Calculated properties

Compound; System; Theory; Remark; Binding energy of the Ru 3d5/2 photoemission line (zero at the Fermi level, calibrated using one measured line) [eV]; Ru 3d5/2 binding energy shift relative to the substrate peak [eV]; Initial-state contribution to the substrate-referenced ruthenium 3d5/2 binding-energy shift [eV]; Screening component of the substrate-referenced ruthenium 3d5/2 binding-energy shift [eV]
Ru(0001) slab with an ordered (2×2) overlayer of O adatoms in threefold hcp positions (¼ monolayer); "surface Ru atom (bonded to O and 9 Ru, and to Cl of the adsorbate; 1.1 Å below the adsorbate-free surface's top heavy atom; one of 4 alike) beside reacted Si(nPr)Cl3 (split into C3H7ClSi (on O and Ru) and 2 × Cl (on Ru)), surface concentration Γ = 0.99 nm⁻²"; r²SCAN ΔSCF on r²SCAN+rVV10 geometries; "its lab check passed, but had no case like this; other products may be lower"; 280.09; 0.10; 0.18; -0.08